Relaxed structures from a DFT study of N2H4 adsorbed on Ir(211) precovered with 12.8 F per nm²

They can include metastable forms and reference structures, such as a clean host or a free molecule. Learned potentials proposed many of the starting structures, and made any amorphous part.

A slab (F14H4Ir72N2), relaxed in rev-vdW-DF2 with the first 36 atoms held:
92
Lattice="10.5678 0 0 -2.1136 10.3543 0 0 0 22.5" pbc="T T F"
Ir 9.511 0.863 6
Ir 7.397 2.589 6
Ir 5.284 4.314 6
Ir 3.17 6.04 6
Ir 1.057 7.766 6
Ir -1.057 9.492 6
Ir 3.523 0 6.788
Ir 1.409 1.726 6.788
Ir -0.705 3.451 6.788
Ir 7.75 5.177 6.788
Ir 5.636 6.903 6.788
Ir 3.523 8.629 6.788
Ir 5.988 0.863 7.575
Ir 3.875 2.589 7.575
Ir 1.761 4.314 7.575
Ir -0.352 6.04 7.575
Ir 8.102 7.766 7.575
Ir 5.988 9.492 7.575
Ir 0 0 8.363
Ir 8.454 1.726 8.363
Ir 6.341 3.451 8.363
Ir 4.227 5.177 8.363
Ir 2.114 6.903 8.363
Ir 0 8.629 8.363
Ir 2.466 0.863 9.151
Ir 0.352 2.589 9.151
Ir 8.806 4.314 9.151
Ir 6.693 6.04 9.151
Ir 4.579 7.766 9.151
Ir 2.466 9.492 9.151
Ir 7.045 0 9.938
Ir 4.932 1.726 9.938
Ir 2.818 3.451 9.938
Ir 0.705 5.177 9.938
Ir -1.409 6.903 9.938
Ir 7.045 8.629 9.938
Ir 9.517 0.838 10.706
Ir 7.386 2.582 10.675
Ir 5.261 4.315 10.719
Ir 3.154 6.025 10.745
Ir 1.042 7.748 10.743
Ir -1.068 9.474 10.746
Ir 1.396 1.708 11.508
Ir 9.841 3.421 11.46
Ir 7.726 5.15 11.509
Ir 5.626 6.878 11.52
Ir 3.513 8.61 11.507
Ir 1.389 10.338 11.512
Ir 5.991 0.866 12.274
Ir 3.871 2.575 12.292
Ir 1.742 4.295 12.289
Ir -0.378 6.01 12.288
Ir 8.086 7.735 12.306
Ir 5.985 9.483 12.286
Ir 8.439 1.713 12.996
Ir 6.337 3.432 13.026
Ir 0.026 0.028 13.098
Ir 4.252 5.205 13.11
Ir 2.143 6.957 13.094
Ir 0.026 8.654 13.11
Ir 2.489 0.913 13.806
Ir 0.309 2.626 13.837
Ir 8.822 4.274 13.84
Ir 6.735 6.019 13.827
Ir 4.624 7.815 13.806
Ir 2.521 9.562 13.79
Ir 7.097 0.088 14.556
Ir 5.003 1.793 14.568
Ir 2.766 3.389 14.569
Ir 0.675 5.143 14.55
Ir 9.11 6.814 14.572
Ir 7.008 8.583 14.578
F 3.983 4.94 15.191
F 1.888 6.683 15.176
F -0.209 8.354 15.191
F 8.219 10.165 15.243
F 6.433 5.429 15.645
F 2.2 0.514 15.67
F 4.281 7.486 15.663
F 2.336 9.342 15.7
N 10.021 2.507 15.805
N 8.875 3.428 15.814
H 9.696 1.548 16.03
H 8.027 2.9 16.084
F 7.771 0.801 16.231
F 5.433 2.381 16.318
F 2.413 3.053 16.428
F 8.864 6.393 16.431
F 6.757 8.299 16.437
H 0.162 2.847 16.483
H 9.064 4.204 16.477
F 0.438 4.843 16.465

A slab (F14H4Ir72N2), relaxed in rev-vdW-DF2 with the first 36 atoms held:
92
Lattice="10.5678 0 0 -2.1136 10.3543 0 0 0 22.5" pbc="T T F"
Ir 9.511 0.863 6
Ir 7.397 2.589 6
Ir 5.284 4.314 6
Ir 3.17 6.04 6
Ir 1.057 7.766 6
Ir -1.057 9.492 6
Ir 3.523 0 6.788
Ir 1.409 1.726 6.788
Ir -0.705 3.451 6.788
Ir 7.75 5.177 6.788
Ir 5.636 6.903 6.788
Ir 3.523 8.629 6.788
Ir 5.988 0.863 7.575
Ir 3.875 2.589 7.575
Ir 1.761 4.314 7.575
Ir -0.352 6.04 7.575
Ir 8.102 7.766 7.575
Ir 5.988 9.492 7.575
Ir 0 0 8.363
Ir 8.454 1.726 8.363
Ir 6.341 3.451 8.363
Ir 4.227 5.177 8.363
Ir 2.114 6.903 8.363
Ir 0 8.629 8.363
Ir 2.466 0.863 9.151
Ir 0.352 2.589 9.151
Ir 8.806 4.314 9.151
Ir 6.693 6.04 9.151
Ir 4.579 7.766 9.151
Ir 2.466 9.492 9.151
Ir 7.045 0 9.938
Ir 4.932 1.726 9.938
Ir 2.818 3.451 9.938
Ir 0.705 5.177 9.938
Ir -1.409 6.903 9.938
Ir 7.045 8.629 9.938
Ir 9.517 0.84 10.701
Ir 7.368 2.582 10.702
Ir 5.268 4.3 10.748
Ir 3.158 6.019 10.742
Ir 1.045 7.751 10.735
Ir -1.074 9.475 10.745
Ir 1.393 1.707 11.515
Ir 9.839 3.425 11.455
Ir 7.731 5.163 11.514
Ir 5.628 6.875 11.518
Ir 3.521 8.603 11.471
Ir 1.376 10.35 11.477
Ir 5.997 0.875 12.268
Ir 3.86 2.571 12.303
Ir 1.743 4.29 12.285
Ir -0.367 6.022 12.284
Ir 8.085 7.743 12.298
Ir 5.978 9.489 12.276
Ir 8.446 1.714 13
Ir 0.011 0.021 13.088
Ir 6.368 3.474 13.09
Ir 4.245 5.209 13.116
Ir 2.143 6.95 13.082
Ir 0.031 8.659 13.107
Ir 2.491 0.886 13.819
Ir 0.313 2.628 13.832
Ir 8.854 4.293 13.833
Ir 6.731 6.065 13.824
Ir 4.595 7.832 13.799
Ir 2.51 9.533 13.751
Ir 7.057 0.029 14.54
Ir 0.689 5.153 14.547
Ir 4.884 1.623 14.581
Ir 2.749 3.379 14.569
Ir 9.119 6.836 14.568
Ir 6.998 8.598 14.571
F 6.203 3.133 15.224
F 3.992 4.918 15.195
F 1.89 6.705 15.187
F -0.17 8.349 15.204
F 8.187 10.181 15.249
F 2.129 0.47 15.67
F 6.403 5.619 15.666
F 4.202 7.594 15.68
N 10.033 2.511 15.799
N 8.9 3.441 15.799
H 9.701 1.553 16.017
H 8.027 2.928 16.02
F 7.71 0.832 16.182
F 2.382 3.053 16.426
F 8.871 6.411 16.423
F 6.74 8.324 16.432
F 4.697 1.32 16.456
H 0.18 2.837 16.476
H 9.082 4.206 16.476
F 0.449 4.859 16.461

A slab (F14H4Ir72N2), relaxed in rev-vdW-DF2 with the first 36 atoms held:
92
Lattice="10.5678 0 0 -2.1136 10.3543 0 0 0 22.5" pbc="T T F"
Ir 9.511 0.863 6
Ir 7.397 2.589 6
Ir 5.284 4.314 6
Ir 3.17 6.04 6
Ir 1.057 7.766 6
Ir -1.057 9.492 6
Ir 3.523 0 6.788
Ir 1.409 1.726 6.788
Ir -0.705 3.451 6.788
Ir 7.75 5.177 6.788
Ir 5.636 6.903 6.788
Ir 3.523 8.629 6.788
Ir 5.988 0.863 7.575
Ir 3.875 2.589 7.575
Ir 1.761 4.314 7.575
Ir -0.352 6.04 7.575
Ir 8.102 7.766 7.575
Ir 5.988 9.492 7.575
Ir 0 0 8.363
Ir 8.454 1.726 8.363
Ir 6.341 3.451 8.363
Ir 4.227 5.177 8.363
Ir 2.114 6.903 8.363
Ir 0 8.629 8.363
Ir 2.466 0.863 9.151
Ir 0.352 2.589 9.151
Ir 8.806 4.314 9.151
Ir 6.693 6.04 9.151
Ir 4.579 7.766 9.151
Ir 2.466 9.492 9.151
Ir 7.045 0 9.938
Ir 4.932 1.726 9.938
Ir 2.818 3.451 9.938
Ir 0.705 5.177 9.938
Ir -1.409 6.903 9.938
Ir 7.045 8.629 9.938
Ir 9.516 0.84 10.699
Ir 7.374 2.589 10.699
Ir 5.271 4.297 10.747
Ir 3.174 6.023 10.713
Ir 1.039 7.766 10.713
Ir -1.071 9.475 10.747
Ir 1.401 1.707 11.509
Ir 9.837 3.419 11.461
Ir 7.733 5.166 11.509
Ir 5.623 6.881 11.516
Ir 3.503 8.604 11.506
Ir 1.39 10.338 11.516
Ir 5.975 0.84 12.286
Ir 3.865 2.577 12.303
Ir 1.744 4.308 12.28
Ir -0.355 6.022 12.28
Ir 8.092 7.754 12.303
Ir 5.969 9.474 12.286
Ir 8.434 1.701 12.999
Ir 2.099 6.886 13.046
Ir 0.005 0.043 13.097
Ir 6.381 3.465 13.097
Ir 4.24 5.21 13.111
Ir 0.029 8.648 13.112
Ir 2.484 0.906 13.816
Ir 0.321 2.623 13.819
Ir 8.847 4.291 13.819
Ir 6.732 6.067 13.816
Ir 4.583 7.8 13.808
Ir 2.498 9.502 13.808
Ir 0.778 5.267 14.516
Ir 7.092 0.057 14.552
Ir 4.906 1.671 14.577
Ir 2.742 3.408 14.567
Ir 9.131 6.82 14.567
Ir 6.997 8.593 14.577
F 6.236 3.148 15.245
F 4.021 4.895 15.207
F -0.236 8.37 15.207
F 8.177 10.192 15.246
F 2.112 0.508 15.66
F 6.415 5.622 15.66
F 4.21 7.426 15.653
F 2.206 9.062 15.653
N -0.472 2.577 15.812
N 8.96 3.505 15.813
H 9.768 1.624 16.056
H 8.092 2.993 16.058
F 7.734 0.846 16.2
F 4.686 1.357 16.436
F 2.338 3.075 16.423
F 0.632 5.088 16.423
F 8.886 6.358 16.422
F 6.732 8.315 16.436
H 0.267 2.901 16.466
H 9.131 4.294 16.467

A slab (F14Ir72), relaxed in rev-vdW-DF2 with the first 36 atoms held:
86
Lattice="10.5678 0 0 -2.1136 10.3543 0 0 0 22.5" pbc="T T F"
Ir 9.511 0.863 6
Ir 7.397 2.589 6
Ir 5.284 4.314 6
Ir 3.17 6.04 6
Ir 1.057 7.766 6
Ir -1.057 9.492 6
Ir 3.523 0 6.788
Ir 1.409 1.726 6.788
Ir -0.705 3.451 6.788
Ir 7.75 5.177 6.788
Ir 5.636 6.903 6.788
Ir 3.523 8.629 6.788
Ir 5.988 0.863 7.575
Ir 3.875 2.589 7.575
Ir 1.761 4.314 7.575
Ir -0.352 6.04 7.575
Ir 8.102 7.766 7.575
Ir 5.988 9.492 7.575
Ir 0 0 8.363
Ir 8.454 1.726 8.363
Ir 6.341 3.451 8.363
Ir 4.227 5.177 8.363
Ir 2.114 6.903 8.363
Ir 0 8.629 8.363
Ir 2.466 0.863 9.151
Ir 0.352 2.589 9.151
Ir 8.806 4.314 9.151
Ir 6.693 6.04 9.151
Ir 4.579 7.766 9.151
Ir 2.466 9.492 9.151
Ir 7.045 0 9.938
Ir 4.932 1.726 9.938
Ir 2.818 3.451 9.938
Ir 0.705 5.177 9.938
Ir -1.409 6.903 9.938
Ir 7.045 8.629 9.938
Ir 9.512 0.838 10.716
Ir 7.386 2.581 10.683
Ir 5.26 4.312 10.721
Ir 3.15 6.017 10.745
Ir 1.036 7.744 10.741
Ir -1.069 9.472 10.747
Ir 9.847 3.43 11.446
Ir 1.411 1.7 11.488
Ir 7.715 5.164 11.489
Ir 5.622 6.886 11.519
Ir 3.517 8.614 11.511
Ir 1.398 10.336 11.514
Ir 5.988 0.866 12.29
Ir 3.866 2.58 12.301
Ir 1.752 4.331 12.311
Ir -0.348 6.03 12.312
Ir 8.093 7.733 12.314
Ir 5.978 9.488 12.299
Ir 6.339 3.427 13.045
Ir 0.026 0.028 13.112
Ir 8.446 1.724 13.059
Ir 4.254 5.206 13.103
Ir 2.148 6.962 13.081
Ir 0.032 8.657 13.097
Ir 2.481 0.902 13.805
Ir 0.309 2.607 13.751
Ir 8.806 4.274 13.759
Ir 6.724 6.014 13.823
Ir 4.624 7.807 13.812
Ir 2.519 9.555 13.8
Ir 7.102 0.099 14.569
Ir 4.998 1.808 14.57
Ir 2.72 3.36 14.577
Ir 0.548 4.992 14.625
Ir 9.08 6.759 14.588
Ir 7.02 8.591 14.575
F 1.836 6.59 15.101
F 3.948 4.926 15.165
F -0.217 8.318 15.15
F 8.205 10.197 15.215
F 6.386 5.465 15.634
F 2.216 0.474 15.654
F 4.262 7.454 15.653
F 2.271 9.242 15.674
F 7.375 0.347 16.408
F 5.173 2.11 16.411
F 2.514 3.048 16.433
F 6.75 8.275 16.413
F 0.422 4.827 16.509
F 8.853 6.527 16.452
